{"formula": "alpha-quartz germanium dioxide", "sg": "P3₁21, No. 152", "case": "Mo at an interstitial site (Moᵢ)", "xc": "HSE06", "remark": "a lower state may be missing; less sure for a partly filled d or f shell; the host's gap may be too narrow; this method missed its lab check", "(+1/0) defect level above the top of the valence band [eV]": 4.16, "(+1/0) defect level below the bottom of the conduction band [eV]": 1.70, "(0/-1) defect level above the top of the valence band [eV]": 4.88, "(0/-1) defect level below the bottom of the conduction band [eV]": 0.97, "(-1/-2) defect level above the top of the valence band [eV]": 5.18, "(-1/-2) defect level below the bottom of the conduction band [eV]": 0.68}
{"formula": "N on O's site in amorphous InGaZnO4 of low density (4.75 g/cm³)", "case": "at an O site originally bonded to Zn at 2.06 Å, In at 2.07 Å, In at 2.09 Å", "xc": "r2SCAN", "remark": "a learned potential made the glass; not checked against measurements, and a related check on crystals missed; one site in one model", "(+1/-1) defect level above the top of the valence band [eV]": 0.37}
{"formula": "Au_ad on free-standing ML 2H-MoTe₂", "xc": "r2SCAN+rVV10", "remark": "such values missed their lab check", "(+1/0) defect level above the top of the valence band [eV]": 0.10, "(+1/0) defect level below the bottom of the conduction band [eV]": 1.07, "vacuum-referenced (+1/0) charge transition level [eV]": -4.97, "(0/-1) defect level above the top of the valence band [eV]": 1.01, "(0/-1) defect level below the bottom of the conduction band [eV]": 0.16, "vacuum-referenced (0/-1) charge transition level [eV]": -4.07}
{"formula": "silicon-I", "case": "Nb at an interstitial site (Nbᵢ), net spin 3 μB at charge +2 and 2 μB at charge +1", "experiment": "Si (Fd-3m): defect level above the valence band 0.18 eV (single crystal, for Nb, double donor, interstitial, DLTS)", "xc": "HISS", "remark": "this method missed its lab check", "(+2/+1) defect level above the top of the valence band [eV]": 0.44, "(+2/+1) defect level below the bottom of the conduction band [eV]": 0.98}
{"formula": "an adatom of Au on free-standing monolayer SnSe (puckered)", "xc": "dielectric-dependent range-separated hybrid r2SCAN", "remark": "such values missed their lab check", "(+1/-1) defect level above the top of the valence band [eV]": 1.23, "(+1/-1) defect level below the bottom of the conduction band [eV]": 0.96, "vacuum-referenced (+1/-1) charge transition level [eV]": -3.85}
{"formula": "cubic dysprosium oxide", "case": "Mo at an interstitial site (Moᵢ)", "xc": "DD-RSH-CAM", "remark": "a lower state may be missing; less sure for a partly filled d or f shell; an unsure finite-size correction; the host's gap may be too wide; this method missed its lab check", "(+6/+5) defect level above the top of the valence band [eV]": 1.28, "(+6/+5) defect level below the bottom of the conduction band [eV]": 5.45}
{"formula": "α-AlF3", "sg": "R-3c", "case": "O on F's site", "xc": "G₀W₀@r2SCAN + r2SCAN relaxation energies", "remark": "the host's gap may be too narrow; not converged with the cell's size; not checked against measurements", "(0/-1) defect level above the top of the valence band [eV]": 7.35}
{"formula": "monoclinic zirconia", "sg": "P2₁/c, No. 14", "case": "W-for-Zr substitution (W(Zr)), in its lowest form at each charge", "xc": "DD-r2SCAN", "remark": "not checked against measurements", "(+2/+1) defect level above the top of the valence band [eV]": 3.25, "shift per unit pressure of the (+2/+1) defect level measured from the valence band edge, ET − EV [meV/GPa]": 9, "∂(E_CBM − ε(+2/+1))/∂P [meV/GPa]": -7}
{"formula": "molybdenite (molybdenum disulfide)", "sg": "P6₃/mmc, No. 194", "case": "P-for-S substitution (P(S))", "xc": "r2SCAN+rVV10 with HSE06 band edges + a hydrogenic model with r2SCAN's band mass", "remark": "this method missed its lab check", "(0/-1) defect level above the top of the valence band [eV]": 0.09, "(0/-1) defect level below the bottom of the conduction band [eV]": 1.39}
{"formula": "GaAl7N8", "sg": "Cm", "case": "As on Ga's site, an ordered alloy", "xc": "r2SCAN with HSE06 band edges", "remark": "a charge may not be stable; the host's gap may be too narrow", "(0/-1) defect level above the top of the valence band [eV]": 4.57, "(0/-1) defect level below the bottom of the conduction band [eV]": 0.66, "(-1/-2) defect level above the top of the valence band [eV]": 4.63, "(-1/-2) defect level below the bottom of the conduction band [eV]": 0.60}
{"formula": "free-standing 1T-ZrS₂ monolayer with Mo at the Zr site", "xc": "r2SCAN+rVV10", "remark": "such values missed their lab check", "(+2/+1) defect level above the top of the valence band [eV]": -0.02, "(+2/+1) defect level below the bottom of the conduction band [eV]": 1.56, "vacuum-referenced (+2/+1) charge transition level [eV]": -6.82, "(+1/0) defect level above the top of the valence band [eV]": 0.33, "(+1/0) defect level below the bottom of the conduction band [eV]": 1.20, "vacuum-referenced (+1/0) charge transition level [eV]": -6.47}
{"formula": "rutile tin dioxide", "sg": "P4₂/mnm, No. 136", "case": "Gd-for-Sn substitution (Gd(Sn))", "xc": "DD-RSH-CAM", "remark": "a lower state may be missing; the host's gap may be too wide; this method missed its lab check; 4f levels left out", "(0/-1) defect level above the top of the valence band [eV]": 1.78, "(0/-1) defect level below the bottom of the conduction band [eV]": 2.36}
{"formula": "4H-silicon carbide", "sg": "P6₃mc, No. 186", "case": "P at an interstitial site (Pᵢ)", "xc": "G₀W₀@r2SCAN + r2SCAN relaxation energies", "remark": "a lower state may be missing; an unsure finite-size correction; the host's gap may be too narrow; not converged with the cell's size; not checked against measurements", "(+3/+1) defect level above the top of the valence band [eV]": 1.09}
{"formula": "wurtzite GaN", "sg": "P63mc", "case": "Ge on N's site, net spin 2 μB at charge +1 and 1 μB at charge 0", "xc": "HSE06", "(+1/0) defect level above the top of the valence band [eV]": 1.33, "(+1/0) defect level below the bottom of the conduction band [eV]": 1.88}
{"formula": "h-boron nitride", "case": "Si-for-B substitution (Si(B))", "experiment": "BN (h-BN, P63/mmc): defect level below the conduction band 1.2 eV (film, for Si, donor, approximate, measured above 700 K, temperature-dependent resistivity); BN (hexagonal, P63/mmc): defect level below the conduction band 1.2 eV (film, for Si, donor, measured above 700 K, temperature-dependent resistivity)", "xc": "r2SCAN+rVV10 with HSE06 band edges", "remark": "a charge may not be stable; the host's gap may be too narrow; this method missed its lab check", "(+1/0) defect level above the top of the valence band [eV]": 3.56, "(+1/0) defect level below the bottom of the conduction band [eV]": 1.96, "(0/-1) defect level above the top of the valence band [eV]": 3.68, "(0/-1) defect level below the bottom of the conduction band [eV]": 1.83}
{"formula": "cubic boron arsenide", "sg": "F4̄3m, No. 216", "case": "Cl at an interstitial site (Clᵢ)", "xc": "DD-RSH-CAM", "remark": "a lower state may be missing; this method missed its lab check", "(+1/0) defect level above the top of the valence band [eV]": 1.03, "(+1/0) defect level below the bottom of the conduction band [eV]": 0.76}
{"formula": "alpha-Si3N4", "sg": "P31c", "case": "Ag on Si's site, on the 6c site with 4 N neighbours at a mean 1.74 Å", "xc": "HSE06", "remark": "less sure for a partly filled d or f shell; the host's gap may be too narrow", "(-2/-3) defect level above the top of the valence band [eV]": 3.42, "(-2/-3) defect level below the bottom of the conduction band [eV]": 2.71}
{"formula": "Al₇InN₈", "sg": "Cm, No. 8", "case": "B-for-Al substitution (B(Al)), an ordered alloy, on the 4b site with 4 N neighbours at a mean 1.89 Å", "xc": "DD-RSH-CAM", "remark": "a charge may not be stable", "(+4/+3) defect level above the top of the valence band [eV]": 0.14, "(+4/+3) defect level below the bottom of the conduction band [eV]": 5.08}
{"formula": "rock-salt magnesium oxide", "case": "P-for-O substitution (P(O)), net spin 2 μB at charge +1 and 1 μB at charge 0", "xc": "r2SCAN", "remark": "this method missed its lab check", "(+1/0) defect level above the top of the valence band [eV]": 1.49, "(+1/0) defect level below the bottom of the conduction band [eV]": 4.20}
{"formula": "Co_W–V_Se complex in free-standing monolayer 2H-WSe₂", "xc": "dielectric-dependent range-separated hybrid r2SCAN", "remark": "such values missed their lab check", "(-1/-2) defect level above the top of the valence band [eV]": 2.31, "(-1/-2) defect level below the bottom of the conduction band [eV]": 0.27, "vacuum-referenced (-1/-2) charge transition level [eV]": -3.46}
{"formula": "cubic diamond (carbon)", "case": "Re on a lattice site (Re(C))", "xc": "r2SCAN with HSE06 band edges", "remark": "spin-orbit coupling matters here, and is left out; less sure for a partly filled d or f shell; the host's gap may be too narrow", "(+1/0) defect level above the top of the valence band [eV]": 1.75, "(+1/0) defect level below the bottom of the conduction band [eV]": 3.55}
{"formula": "bixbyite indium oxide", "case": "Si–O defect pair (Si(In)–Oᵢ), in its lowest form at each charge", "xc": "DD-r2SCAN", "remark": "not checked against measurements", "(+2/+1) defect level above the top of the valence band [eV]": 1.01, "shift per unit pressure of the (+2/+1) defect level measured from the valence band edge, ET − EV [meV/GPa]": -6, "∂(E_CBM − ε(+2/+1))/∂P [meV/GPa]": 41}
{"formula": "monoclinic hafnium oxide", "case": "Au-for-Hf substitution (Au(Hf)), net spin 0 μB at charge -1 and 1 μB at charge -2", "xc": "HISS", "remark": "this method missed its lab check", "(-1/-2) defect level above the top of the valence band [eV]": 3.94, "(-1/-2) defect level below the bottom of the conduction band [eV]": 2.64}
{"formula": "corundum (alumina)", "case": "Fe-for-Al substitution (Fe(Al)), net spin 3 μB at charge +2 and 2 μB at charge +1", "xc": "HSE06", "(+2/+1) defect level above the top of the valence band [eV]": 0.57, "(+2/+1) defect level below the bottom of the conduction band [eV]": 7.54}